Ag2AlSn [#123]
functional: SCAN+rVV10
remark: doubtful
Fermi-surface average of vF: 11.34 10⁵ m/s

Cu3Ir [#187]
functional: r2SCAN+SOC
remark: doubtful
Fermi-surface average of vF: 4.731 10⁵ m/s

B2 MnPd [Pm-3m], +1.2% biaxial strain in the (001) plane
functional: SCAN
remark: not the ground state; doubtful
Fermi-surface average of vF: 6.515 10⁵ m/s

GaIrMgSr [#160], at the lattice parameters of SrMgNiGa
functional: HSE06
remark: doubtful
Fermi-surface average of vF: 5.209 10⁵ m/s

CuRuW2 [#65], at the lattice parameters of W2RuPt
functional: r²SCAN
remark: doubtful
Fermi-surface average of vF: 4.682 10⁵ m/s

BaCa2Al [P4/mmm], on the lattice of BaCa2Mg
functional: vdW-DF-cx
Fermi-surface average of vF: 3.069 10⁵ m/s

L12 Al3Mg, at the lattice parameters of MgGa3
functional: AM05
remark: doubtful
Fermi-surface average of vF: 12.73 10⁵ m/s

BaPdSrZn [#160]
functional: rev-vdW-DF2
remark: doubtful
Fermi-surface average of vF: 3.148 10⁵ m/s

Ag3Pt [#221], +3% [111] uniaxial strain
functional: r2SCAN+SOC
remark: doubtful
Fermi-surface average of vF: 9.143 10⁵ m/s

Sc2ZnZr [#123]
functional: MS-B86bl
Fermi-surface average of vF: 2.423 10⁵ m/s

CaGaSiSr [#38]
functional: HSE03
remark: doubtful
Fermi-surface average of vF: 4.649 10⁵ m/s

AlTi3 [#221], at the lattice parameters of Ti3In
functional: PBEsol
remark: doubtful
Fermi-surface average of vF: 1.586 10⁵ m/s

GaRhV2 [#123]
functional: HSE06
remark: doubtful
Fermi-surface average of vF: 4.089 10⁵ m/s

Ba2CuPd [#160]
functional: r²SCAN
remark: doubtful
Fermi-surface average of vF: 3.568 10⁵ m/s

Pd2AgSn [P4/mmm], on the lattice of Au2AgSn
functional: LDA
remark: doubtful
Fermi-surface average of vF: 6.820 10⁵ m/s

LiMg [#187]
functional: OFR2
remark: doubtful
Fermi-surface average of vF: 8.286 10⁵ m/s

AuCd [#166]
functional: HSE06
remark: doubtful
Fermi-surface average of vF: 14.15 10⁵ m/s

Ti3In [Pm-3m]
functional: LDA
remark: doubtful
Fermi-surface average of vF: 2.152 10⁵ m/s

AgLi2Zn [#123], at 6 GPa
functional: r²SCAN
remark: doubtful
Fermi-surface average of vF: 9.434 10⁵ m/s

AgCaMg [#107]
functional: LDA
Fermi-surface average of vF: 5.624 10⁵ m/s

AlMg3 [#221]
functional: LDA
remark: doubtful
Fermi-surface average of vF: 10.20 10⁵ m/s

CrB-type SiZr
functional: OFR2
remark: doubtful
Fermi-surface average of vF: 4.819 10⁵ m/s

LaCuTe [P-6m2]
functional: LDA
remark: doubtful
Fermi-surface average of vF: 3.442 10⁵ m/s

C2HfNb [#166], (11-20)-plane biaxial strain: +1%
functional: rSCAN
Fermi-surface average of vF: 6.430 10⁵ m/s

InRh2Zn [#225]
functional: vdW-DF-cx
remark: doubtful
Fermi-surface average of vF: 6.622 10⁵ m/s

Al2In [#12]
functional: PBEsol+D3(BJ)
remark: doubtful
Fermi-surface average of vF: 13.60 10⁵ m/s

La2TiY [#47], at the lattice parameters of La2YSc
functional: HSE06
remark: doubtful
Fermi-surface average of vF: 5.521 10⁵ m/s

1T-SiTe2, at the lattice parameters of AsTe2
functional: HSEsol+SOC
remark: doubtful
Fermi-surface average of vF: 6.962 10⁵ m/s

CaSnZn2 [#225]
functional: BEEF-vdW
remark: doubtful
Fermi-surface average of vF: 6.231 10⁵ m/s

AuCu [#221]
functional: vdW-DF3-opt2
remark: doubtful
Fermi-surface average of vF: 10.87 10⁵ m/s

PtTa [#51]
functional: r2SCAN+D3(BJ)-ATM+SOC
Fermi-surface average of vF: 3.928 10⁵ m/s

RhPtZnSn [Pmmm]
functional: MS0
remark: doubtful
Fermi-surface average of vF: 10.02 10⁵ m/s